Formula & Space group & System & Functional & Remark & Result \\
\hline
SnPtS$_3$Se & Cm, no. 8 & uniaxially strained by +1% along [001] & r²SCAN+D3(BJ) & without LO-TO splitting & top zone-centre optical mode 332 cm^-1 \\
LiBaP & P6$_3$/mmc, no. 194 & - & PET-MAD-S 1.6 (machine-learned potential) & - & cell volume per atom 25 Å^3/atom \\